| compound | symmetry | system | functional | remark | result |
|---|---|---|---|---|---|
| Hf2V3Pt | R-3m, No. 166 | neutral vacancy on the Pt sublattice, 24-atom supercell | LDA | - | density of states N(E) averaged over approximately EF ± 0.4 eV 1.122 states/eV per atom |
| Hf5Co2Sb | Fmmm, No. 69 | - | PBEsol | doubtful: it relaxed to a cell whose proportions differ from the given one's by over 8% | density of states N(E) averaged over approximately EF ± 0.4 eV 1.064 states/eV per atom |
| IrInO4 | I41md, No. 109 | - | TM | - | density of states N(E) averaged over approximately EF ± 0.4 eV 0.564 states/eV per atom |
| Mn3Cr8Si5 | Pm-3m, No. 221 | - | PBEsol | doubtful | density of states N(E) averaged over approximately EF ± 0.4 eV 1.121 states/eV per atom; near-EF spin polarization -38.61 %; highest spin moment of any atom 1.978 μB |
| L12 TiIr3 | Pm-3m, No. 221 | La atom occupying a Ti lattice site, 1/8 substitution | OFR2 | - | density of states N(E) averaged over approximately EF ± 0.4 eV 0.767 states/eV per atom |
| WAl2 | Fmmm, No. 69 | - | PBEsol | - | density of states N(E) averaged over approximately EF ± 0.4 eV 0.810 states/eV per atom |
| HfNi4Si2 | P42/mnm, No. 136 | neutral Ni antisite on the Si site, 28-atom supercell | AM05 | - | density of states N(E) averaged over approximately EF ± 0.4 eV 0.766 states/eV per atom |
| Ba2Au7Bi | P-4m2, No. 115 | Pb atom occupying a Bi lattice site, 1/4 substitution | PBEsol | - | density of states N(E) averaged over approximately EF ± 0.4 eV 0.356 states/eV per atom |
| HfGa7 | Fm-3m | - | HSE12s | - | density of states N(E) averaged over approximately EF ± 0.4 eV 0.398 states/eV per atom |
| MgPt7Sb2P2 | C2/m | - | HSE12s | - | density of states N(E) averaged over approximately EF ± 0.4 eV 0.342 states/eV per atom |
| AgCu3Al6 | P3m1, No. 156 | Pd atom occupying a Cu lattice site (site 1 of 3), 1/12 substitution | r²SCAN+SOC | - | density of states N(E) averaged over approximately EF ± 0.4 eV 0.242 states/eV per atom |
| inverse Heusler Fe2CoSi | F-43m, No. 216 | neutral vacancy on the Si sublattice, 32-atom supercell | optB86b-vdW | - | density of states N(E) averaged over approximately EF ± 0.4 eV 0.725 states/eV per atom; near-EF spin polarization 1.42 %; net magnetic moment of the simulation cell (spin only) 38 μB; highest spin moment of any atom 2.601 μB |
| 1T-TiSe2 | P-3m1 | Ca substituting for Ti, 1 in 9 | HSE06 | - | density of states N(E) averaged over approximately EF ± 0.4 eV 0.222 states/eV per atom |
| Zr6BiSb | Pm-3, No. 200 | neutral Bi self-interstitial, 32-atom supercell | MVS | - | density of states N(E) averaged over approximately EF ± 0.4 eV 0.976 states/eV per atom |
| CaMg3Al8 | P3m1, No. 156 | - | HSE06 | - | density of states N(E) averaged over approximately EF ± 0.4 eV 0.378 states/eV per atom |
| Ta2CoAl3 | R-3m, No. 166 | - | PBEsol | - | density of states N(E) averaged over approximately EF ± 0.4 eV 0.751 states/eV per atom |
| Nb2Te3Se3 | Pm | - | r²SCAN+rVV10 | - | density of states N(E) averaged over approximately EF ± 0.4 eV 0.419 states/eV per atom |
| Au5Cu7 | C2/m, No. 12 | - | HSE06 | - | density of states N(E) averaged over approximately EF ± 0.4 eV 0.210 states/eV per atom |
| Ca2Cu4Ga3Si | P-4m2, No. 115 | Au atom occupying a Cu lattice site (site 1 of 3), 25% Au doping | r²SCAN+SOC | doubtful | density of states N(E) averaged over approximately EF ± 0.4 eV 0.374 states/eV per atom |
| LaCuZnGa2 | I-4m2, No. 119 | Ni atom occupying a Cu lattice site, 1/5 substitution | r2SCAN | - | density of states N(E) averaged over approximately EF ± 0.4 eV 0.458 states/eV per atom |
| ZrTiTe2Se2 | P2/m, No. 10 | - | rev-vdW-DF2 | - | density of states N(E) averaged over approximately EF ± 0.4 eV 0.416 states/eV per atom |
| UPd5Al2 | Fmmm, No. 69 | neutral H at an interstitial site, 32-atom supercell | PBEsol | - | density of states N(E) averaged over approximately EF ± 0.4 eV 0.979 states/eV per atom; near-EF spin polarization 72.26 %; net magnetic moment of the simulation cell (spin only) 8.65 μB; highest spin moment of any atom 1.884 μB |
| Hf2Ta5C7 | R-3m, No. 166 | B atom occupying a C lattice site (site 4 of 4), 14.3% B doping | r²SCAN+rVV10 | - | density of states N(E) averaged over approximately EF ± 0.4 eV 0.263 states/eV per atom |
| CoNiCuAl2 | P3m1, No. 156 | neutral vacancy on the Cu sublattice, 30-atom supercell | WC | - | density of states N(E) averaged over approximately EF ± 0.4 eV 0.615 states/eV per atom |